[HSEsol] TiCl3, sheet (remark: doubtful: this k-mesh is coarse for a metal): electron affinity χ = 4.41 eV
[r²SCAN] SnSTe (space group F-43m, No. 216), on the lattice of ReSTe: K0 = 122 GPa
[GGA-PBEsol] intermetallic Zr5Zn2Al (space group I4/mmm, No. 139) (remark: without LO-TO splitting): highest phonon wavenumber at q = 0 (without LO–TO splitting) = 257 cm^-1
[DFT-LDA] Ba4AsI5 (space group Immm) (remark: doubtful: it includes the strain energy of another functional's geometry): formation energy = -1.91 eV/atom